Calculated properties

| Formula | Case | Theory | Calculated electronic band gap [eV] |
|---|---|---|---|
| NiSrSi2 | (11-20) slab, approximately 10 Å thick, indexed in the ordered unit cell, with Pd on the outermost Ni sites | DFT-r2SCAN | 0.0 |